At the r2SCAN+rVV10//rev-vdW-DF2 level, the reaction SiH* → H* + Si* on Mo(110) precovered with 10.7 F per nm² (1.12 nm² cell) (remark: the same calculation in rev-vdW-DF2 missed its lab check on clean surfaces' barriers; the layer rearranges into a higher form than its reference, and a lower one may exist; the layer has a lower arrangement that the search missed; the saddle is mainly another motion than the bond's breaking) shows an activation energy from the adsorbed reactant of 0.29 eV and a reverse activation barrier from the separately adsorbed products of 0.42 eV.
According to r2SCAN+rVV10//rev-vdW-DF2, the reaction CH3C(C)N* → CH2C(C)N* + H* on Al-terminated Al3Ta(110) (remark: the same calculation in rev-vdW-DF2 missed its lab check) has an activation energy from the adsorbed reactant of 1.55 eV.
According to optB88-vdW//rev-vdW-DF2, the reaction TiI4* → TiI3* + I* on Si-terminated TiSi(210) (axes b < c < a) (remark: the same calculation in rev-vdW-DF2 missed its lab check) has an activation energy from the adsorbed reactant of 0.02 eV and an E_TS − E(gas-phase reactant) of -3.00 eV.
At the rev-vdW-DF2 level, RhCl(CO)* dissociation into RhCl* and CO* on I-precovered Rh(111) (4.0 I/nm²) (cell cross-section 1.01 nm^2) (remark: this method missed its lab check on clean surfaces' barriers; the barrier may be too high, as the path starts above the reactants' lowest state; the saddle has no imaginary mode on a rigid slab) shows an activation energy from the adsorbed reactant of 0.66 eV, a reverse activation barrier from the separately adsorbed products of 0.51 eV and a transition-state destabilization relative to the clean surface, both energies referenced to the gas (positive = less stable) of 0.45 eV.